DFT results

[PBE] MoTe2, sheet, +1.5% uniaxial strain along a shortest lattice vector: transverse strain in the plane = -0.443 %
[LDA] Ga4N3Cl3, sheet, +2% uniaxial strain along a shortest lattice vector: transverse strain in the plane = -0.805 %